Crystal & Symmetry & Case & Method & Remark & Result \\
\hline
CH$_{2}$NH/Ru(0001) & - & - & detailed balance with unit sticking on rev-vdW-DF2 & this method missed its lab check on binding energies & log10 of the desorption rate constant in s⁻¹ (200 °C) -2.5; log10 of the desorption rate constant in s⁻¹ (300 °C) 1.0; log10 of the desorption rate constant in s⁻¹ (400 °C) 3.4 \\
hexagonal La$_{2}$O$_{3}$ & - & Al interstitial (Al$_\text{i}$) & r2SCAN with HSE06 band edges & r2SCAN misplaces the host's 4f levels; a lower state may be missing; a charge may not be stable; the host's gap may be too narrow & transition level above valence band (+3/+1) 4.10 eV; transition level below conduction band (+3/+1) 1.19 eV \\
OH-terminated amorphous Al$_{2}$O$_{3}$ (7.2 OH nm⁻²) & - & reaction [C6H5S]* + Mo(CO)6 → [C6H5S]Mo(CO)5* + CO at a full inhibitor layer of benzenethiol (bound by PhSH + OH* → C6H5S* + H2O; 2.7 per nm²), less one molecule per cell,, 10 Pa gas pressure, 1.11 nm² cell & transition-state theory on ωB97M-V//r2SCAN+rVV10 & not checked against measurements; one patch of a glass that a learned potential made; the slab has a lower form; with estimated vibrations & Arrhenius activation energy of the reaction from the adsorbed state (250 °C) 1.02 eV; log10 of the rate constant of the reaction from the adsorbed state in s⁻¹ (250 °C) 3.2; log10 of the reverse rate constant in s⁻¹ (250 °C) 5.4; log10 of the reaction probability per collision (250 °C) -7.9 \\
near-interfacial V_O defect with one Cl atom added, a-HfO$_{2}$ on a-In$_{2}$O$_{3}$ & - & in the amorphous In$_{2}$O$_{3}$, 0.6 Å away from interface 1 & r2SCAN meta-GGA & one site in one model; a lower structure may be missing; not checked against measurements & binding energy (positive if bound) relative to a free Cl atom (Fermi level at the VBM of amorphous In2O3) 1.53 eV; binding energy (positive if bound) relative to a free Cl atom (Fermi level at mid-gap of amorphous In2O3) 2.09 eV; binding energy (positive if bound) relative to a free Cl atom (Fermi level at the CBM of amorphous In2O3) 2.65 eV \\
Ir_6 cluster on α-cristobalite SiO$_{2}$(101) (4.9 NH$_{2}$/nm²) & - & lowest-energy isomer identified, without surface reaction & HSE06+D3(BJ)//r2SCAN+rVV10 & the same calculation in r2SCAN+rVV10 missed its lab check; may include a change of the surface itself; rests on an intact structure that is metastable against reacting with the surface; the surface is metastable, as it has a lower form & energy to split into adsorbed clusters of 4 and 2 atoms 3.13 eV \\
Al$_{2}$Ti & Cmmm & Ti antisite on the Al site (Ti$_\text{Al}$), 2b Wyckoff site of Al, a shorter than b & RPBE & it's magnetic in only some functionals & local magnetic moment of the Ti defect atom along the cell's 0.00 μB \\
low-density non-crystalline InGaZnO$_{4}$ (mass density 5.53 g/cm³) & - & O atom (bonded to 1 In, 1 Ga and 2 Zn; 2.61 Å from the defect) at an O vacancy holding one H (charge -1; as H on metal; the missing O was bonded to 3 In and 1 Zn; nearest metals In at 1.7 Å, Zn at 2.0 Å, In at 2.5 Å, In at 2.7 Å and In at 2.8 Å) & HSE06 on r2SCAN geometries & such values missed their lab check; a learned potential made the glass; it may ionize in a larger cell; metals trap two of the electrons, and in HSE06 such forms are almost never as stable as charge +1 & quadrupole coupling C_Q of ¹⁷O -3.19 MHz \\
layer of atomic oxygen adsorbed on the silicon-terminated (10$\bar{1}$1) face of hexagonal MoSi$_{2}$ & - & 1.07 nm² surface supercell & optB88-vdW//rev-vdW-DF2 & not checked against measurements; the surface itself rearranges; at best metastable in rev-vdW-DF2 & mean formation energy per adsorbate (20.6 per nm², against O2(g)) -3.68 eV \\
EtI adsorbed on W(110), with half a layer of O in threefold hollows (2×1) & - & not dissociated, surface concentration 0.88E14 cm-2 & r2SCAN+rVV10 & not checked against measurements & adsorption energy (negative if bound) -0.95 eV \\
antipolar orthorhombic (Pbca) ZrO2 with Ce on 12.5% of the cation sites, with the dopants filling adjacent cation planes in turn, normal to the polar phase's a axis & - & stress-free, Zr28Ce4O64 cell & DFT-LDA & - & shortest edge of the pseudocubic cell 5.041 Å; middle edge of the pseudocubic cell 5.074 Å; longest edge of the pseudocubic cell 5.248 Å \\
bare Mo(110) & - & reaction C4H4N* + H2 → pyrrole + H* at a full inhibitor layer of pyrrole (bound by pyrrole → C4H4N* + ½ H2; 4.6 per nm²), 1.54 nm² cell, gas at 10 Pa & transition-state theory on optB88-vdW//r2SCAN+rVV10 & r2SCAN+rVV10 missed its lab check on layers' densities and losses; a higher saddle may lie on the way; the loss may only thin the layer & log10 of the net rate per site in s⁻¹, ignoring competing reactions (150 °C) -5.4; log10 of the net rate per site in s⁻¹, ignoring competing reactions (250 °C) -3.8; log10 of the net rate per site in s⁻¹, ignoring competing reactions (350 °C) -2.7; log10 of the net rate per site in s⁻¹, ignoring competing reactions (450 °C) -1.9 \\
isolated neutral B–B atom pair & - & state: lowest found, energy reference: free atoms & scalar-relativistic Hartree-Fock & not checked against measurements & interaction energy (1.2 Å apart) -0.177 eV; interaction energy (1.3 Å apart) -1.908 eV \\
otherwise clean Si(001)-2×1 with one C atom substituted at the nearest equivalent top-layer site that is not bonded to the site & - & reaction SiH2Cl* → SiH2* + Cl* (decomposition of an adsorbed fragment; the group's Cl moves to a surface Si atom that is three or more bonds from its site, and its Si atom bonds to a surface Si atom that is two bonds from its site) at the two atoms of one dimer (Si-SiH2Cl and Si-Cl), surface cell area 2.36 nm² & HSE06-D3(BJ)//r2SCAN+rVV10 & not checked against measurements & reaction energy (to the product, at the best site found) -0.79 eV \\
rutile TiO2 with 2 Dy for Ti and 1 O vacancy in 8 formula units & - & lowest arrangement found, stress-free, space group Imm2 & DD-PBE0 on r2SCAN+rVV10 geometries & not checked against measurements; 4f levels left out & calculated band gap 4.26 eV \\
IrO$_{2}$/Ir(211) & - & - & optB88-vdW//rev-vdW-DF2 & the same calculation in rev-vdW-DF2 missed its lab check & adsorption energy (negative if bound) -5.22 eV; formation energy (against Ir(s), H2O(g) and H2(g)) 0.79 eV \\
Heusler PbPd$_{2}$Y & Fm$\bar{3}$m & crystal structure from r2SCAN & r2SCAN+SOC + Boltzmann transport with a constant mean free path & the same calculation in r2SCAN missed its lab check; the lattice has imaginary phonons at 295 K in one or more functionals & ordinary weak-field Hall coefficient at 295 K (negative if electron-like) 3.22 ×10⁻¹⁰ m³/C \\
($\bar{1}$11) surface of monoclinic ZrO$_{2}$, bare at first, after ligand exchange of 3.0 O per nm² at a ratio of 2 Cl per O & - & surface unit cell of 1.33 nm² & r2SCAN+rVV10 & - & mean Bader charge before the modification (surface Zr bonded to 1 Cl of the added atoms) 2.65 e; mean Bader charge after the modification (surface Zr bonded to 1 Cl of the added atoms) 2.64 e; mean length of the intact back bonds to O before the modification (surface Zr bonded to 1 Cl of the added atoms) 2.165 Å; mean length of the intact back bonds to O after the modification (surface Zr bonded to 1 Cl of the added atoms) 2.145 Å \\
pair of Ru(0001) electrodes separated by amorphous Al$_{2}$O$_{3}$ & - & mean line of the regular O atoms 3 to 5.5 Å from the metal in the amorphous Al2O3 in a stack & r2SCAN ΔSCF & one small model of the interface; the stack has a lower, rebuilt form; the oxide's binding energies are probably too high & core-level O 1s binding energy (from the Fermi level, calibrated to one measured line) 531.38 eV \\
the gas-phase reaction Ir(EtCp)(C2H4)2 → Ir(C2H4)2 + EtCp & - & - & PBE0-D3(BJ) & - & shortest Ir-C distance to the leaving ligand in the reactant 2.178 Å; longest Ir-C distance to the leaving ligand in the reactant 2.281 Å; total Wiberg-Mayer bond order to the leaving ligand 1.27; Bader charge on the leaving ligand in the reactant -0.19 e; electronic dissociation energy to unrelaxed fragments 530 kJ/mol \\
CoCl$_{2}$(10$\bar{1}$4) slab & - & reaction Co(hfac)* + Cl* → Co vacancy + CoCl(hfac)(g) at a top Co atom (originally bonded to 5 Cl), surface unit cell of 1.49 nm² & ωB97M-V//r2SCAN+rVV10 & not checked against measurements & desorption energy of the etch product 2.50 eV \\
monoclinic HfO$_{2}$ & P2$_{1}$/c & Ta dopant on a Hf site (Ta$_\text{Hf}$), q = +1 & DFT (PBEsol) & - & distance from Ta to O (the nearest O) 1.95 Å; stretching force constant between Ta and O (the nearest O) 10.5 eV/Å²; distance from Ta to O (the 2nd nearest O) 1.97 Å; stretching force constant between Ta and O (the 2nd nearest O) 8.3 eV/Å²; distance from Ta to O (the 3rd to 4th nearest O) 2.06 Å; stretching force constant between Ta and O (the 3rd to 4th nearest O) 5.1 eV/Å² \\
bare RuAl(110) & - & O atom (in CO; bonded to C) of reacted COS (split into CO (on Ru) and S (on Al and Ru)), coverage 1.00 per nm² & r2SCAN on r2SCAN+rVV10 geometries & other products may be lower & Bader charge of O (ground state) -1.16 e; Bader charge of O (with the core hole, counting its charge) -0.73 e; adsorbate's gain of Bader electrons with the core hole (which overstates the charge transfer) 0.95 \\
wurtzite AlN & - & C–H complex (C$_\text{N}$–H$_\text{i}$), charge +1, spin 1/2, about Cs symmetry, nucleus: H with 1 C at 1.10 Å, part of the defect, 1.1 Å from the atom with the most spin & r2SCAN on HSE06 geometries & - & isotropic ¹H hyperfine coupling a -36.3 MHz; axial ¹H hyperfine coupling b (A∥ = a + 2b) -14.8 MHz; net spin on the atom (in its Voronoi cell) 0.051 electrons \\
cubic AsGa & - & W dopant on a Ga site (W$_\text{Ga}$), defect density 1e20 cm-3, +1 charge state, 2 unpaired spins, electron-phonon scattering not included & r2SCAN + T-matrix and Boltzmann transport & this method missed its lab check on dopants that give free carriers; the defect's scattering is probably a little low; leaves out scattering by the defect's spin or reorientation & mean phonon-defect scattering rate from the force-constant change alone (0.5 THz) 0.014 ns⁻¹; mean phonon-defect scattering rate from the force-constant change alone (1 THz) 0.30 ns⁻¹; mean phonon-defect scattering rate from the force-constant change alone (1.5 THz) 2.3 ns⁻¹; mean phonon-defect scattering rate from the force-constant change alone (2 THz) 14 ns⁻¹; mean phonon-defect scattering rate from the force-constant change alone (3 THz) 21 ns⁻¹; mean phonon-defect scattering rate from the force-constant change alone (4 THz) 4.6 ns⁻¹ \\